Within MS2, tetragonal ZrHfCu (I4mm, #107) (remark: doubtful: it includes the strain energy of another functional's geometry) is found to have a relative total energy (P4/nmm phase taken as zero) of -1.76 meV atom⁻¹.
cubic tungsten carbide (F-43m, #216) was studied in DFT (LDA) (remark: doubtful: it includes the strain energy of another functional's geometry), where its relative total energy (P4/nmm phase taken as zero) equals 338.3 meV atom⁻¹.
RuSi (Fm-3m) was studied in DFT (LDA) (remark: doubtful: it includes the strain energy of another functional's geometry), where its relative total energy (P4/nmm phase taken as zero) equals 523.1 meV atom⁻¹.
Within PBEsol+SOC, monoclinic CoNi (C2/m, #12) (remark: doubtful: it includes the strain energy of another functional's geometry) is found to have a relative total energy (P4/nmm phase taken as zero) of 8.59 meV atom⁻¹.
Within RPA@r²SCAN, hexagonal zirconium monosulfide (P63mc, #186) (remark: doubtful: it includes the strain energy of another functional's geometry) is found to have a relative total energy (P4/nmm phase taken as zero) of 430.5 meV atom⁻¹.
Within LDA+U, tetragonal vanadyl phosphate (P4/nmm, #129) (P4/n symmetry prior to optimization) is found to have a relative total energy (P4/nmm phase taken as zero) of 0.00 meV atom⁻¹.
Within WC, tetragonal FeAlGe (I4mm, #107) (remark: doubtful: it includes the strain energy of another functional's geometry) is found to have a relative total energy (P4/nmm phase taken as zero) of 74.77 meV atom⁻¹.
Within RPA@r²SCAN, NaHSe (Ama2) (remark: doubtful: it includes the strain energy of another functional's geometry) is found to have a relative total energy (P4/nmm phase taken as zero) of -12.79 meV atom⁻¹.
Zr2Si (P-62m) was studied in RPA@r²SCAN, where its relative total energy (P4/nmm phase taken as zero) equals -73.77 meV atom⁻¹.
Within vdW-DF-cx, tetragonal CoNiCu (I4mm, #107) (remark: doubtful: it includes the strain energy of another functional's geometry) is found to have a relative total energy (P4/nmm phase taken as zero) of 55.57 meV atom⁻¹.
Within PET-OMat-S (machine-learned potential), tetragonal tin monosulfide (P4/nmm, #129) (relaxed from Cmce) (remark: doubtful: it includes the strain energy of another functional's geometry) is found to have a relative total energy (P4/nmm phase taken as zero) of 0.13 meV atom⁻¹.
Within MS0, CsCl-type nitinol (remark: doubtful) is found to have a relative total energy (P4/nmm phase taken as zero) of -86.73 meV atom⁻¹.